First-principles data

At the r2SCAN meta-GGA level, ordered Ni2Ge0.5Sn0.5 in P-6m2 (2.5 GPa) shows a volume change of -1.355 %.
According to DFT (PBE), Cr2HF in P-4m2 (3 GPa) (remark: not the ground state) has a volume change of -8.752 %.
According to DFT (PBE), Si3P4 in P63/m (1 GPa) has a volume change of -1.277 %.
According to DFT (PBE), PbCdH4 in P4/mmm (8 GPa) has a volume change of -11.54 %.
According to DFT (PBEsol), Sc2ZnSi in P4/mmm (at 6 GPa) has a volume change of -5.850 %.
At the DFT (PBE) level, Nd2VCrO6 in P4/mmm (4 GPa) shows a volume change of -1.549 %.
At the DFT (PBEsol) level, ordered In0.25Al0.75N in P3m1 (8 GPa) shows a volume change of -4.032 %.
According to DFT-LDA, Ti2Ga in P63/mmc (2.5 GPa) has a volume change of -1.687 %.
At the rVV10 level, GeSb2S4 in R3m (6 GPa) shows a volume change of -10.53 %.
At the r2SCAN meta-GGA level, Pd4Au3Ag2In3 in P-3m1 (9 GPa) shows a volume change of -5.580 %.
At the DFT (PBE) level, Cs2Zn3N2Se in P6/mmm (4.5 GPa) shows a volume change of -14.56 %.
At the DFT (PBEsol) level, Pb6S3Se2Te in P4/mmm (1 GPa) shows a volume change of -1.761 %.
At the DFT (PBEsol) level, Ga5AlN5P in P3m1 (16 GPa) shows a volume change of -8.134 %.
According to DFT (PBEsol), In2AlGaO6 in R3 (at 12 GPa) has a volume change of -5.957 %.
At the DFT (PBEsol) level, Sn2Ge3Si3 in P3m1 (at 2 GPa) shows a volume change of -2.734 %.
At the DFT (PBE) level, rhombohedral Bi (6 GPa) shows a volume change of -12.71 %.